compound & space group & functional & lowest zone-centre optic mode frequency (negative when imaginary) [cm⁻¹] \\
\hline
Ta2MnFeRu4 & I4/mmm & DFT (r2SCAN) & 109.0 \\